Calculated properties

[r2SCAN+rVV10] Ba₈Pd₃Pt (R3̄m): exfoliation energy per unit area = 33.1 meV/Å², E_exf = 200 meV per atom, monolayer DOS at EF = 1.18 per eV per atom, work function W of the 2D sheet = 2.37 eV, layer thickness between outermost atomic planes = 3.32 angstrom
[r2SCAN+rVV10] Cu2InGaTe4 (I-4), (101) surface, ending in Te over In, from the bulk band edges: electron affinity (EA) = 4.17 eV
[r2SCAN] Ba₃Zn₅In₂O₁₁ (110) surface (F4̄3m), terminated by ZnO₂ (out of Zn₃InO₆), with 2 Ba, O, Zn₂InO₄ (out of Zn₃InO₆) and Ba₂Zn₄In₂O₈ beneath: energy of filled surface states above the top of the valence band = 0.92 eV, depth of empty surface states below the conduction band minimum = 0.28 eV, average surface stress (fxx + fyy)/2 (positive in tension) = -0.1 N/m
[HSE06] BN (P63/mmc), Be migration by the interstitial mechanism, hexagonal, charge +2: ΔEm for migration in the (0 0 1) plane = 0.34 eV
[r2SCAN] zinc-blende GaAs (F4̄3m), nearest-neighbor V(As)–C(As) pair (remark: v_As can rearrange into a lower defect): pairing energy for C(As)′ + V(As)••• ⇌ (C(As)–V(As))•• (energy cost of separating the pair) = 0.91 eV, pairing energy for C(As)′ + V(As)• ⇌ (C(As)–V(As))× (energy cost of separating the pair) = 0.50 eV, pairing energy for C(As)′ + V(As)′ ⇌ (C(As)–V(As))′′ (energy cost of separating the pair) = -0.16 eV
[r2SCAN with HSE06 band edges] α-quartz SiO2 (P3221), Al on Si's site (remark: further charges may be stable): no. of unpaired e⁻ (charge 0) = 1, no. of unpaired e⁻ (charge -1) = 0.00
[r2SCAN+rVV10 with HSE06 band edges] Sn(IO₃)₄ (P1̄), Liᵢ defect, assuming phase equilibrium with the bulk decomposition products (remark: further charges may be stable): defect formation energy at the valence band maximum (q = +1) = -1.72 eV, defect formation energy at the valence band maximum (q = 0) = 1.31 eV
[HSE06] corundum (Al₂O₃), nearest-neighbor Zr(Al)–Cl(O) pair (remark: some electrons of Cl_O–Zr_Al(-3) may be the host's own; the host may rearrange around Cl_O(-1)): pairing energy for EF at the CBM (energy cost of separating the pair) = 1.30 eV
[r2SCAN+rVV10] EuMn₂O₈ (P3̄m1): monolayer total magnetic moment = 7 μB per formula unit, layer thickness between outermost atomic planes = 6.80 angstrom, strain ε of the layer when freed from the bulk = -0.9 %, layer-to-layer distance in the crystal = 4.90 angstrom, shortest interlayer contact = 3.03 angstrom
[HSE06] monoclinic HfO₂, nearest-neighbor Ti(Hf)–Al(Hf) pair (remark: the host may rearrange around Al_Hf–Ti_Hf(+1); shallow levels aren't counted): highest charge state in which the defect is stable = 1 e
[r2SCAN+rVV10] Ag(NO3)2 (P21/c): magnetization M = 0.11 μ_B/atom
[r2SCAN] LaAlGe (I4₁md), dilute limit of Ga doping (remark: it replaces Ge; with a chemical potential of -1.18 eV for the replaced atom): enthalpy of solution from the pure element = -1.05 eV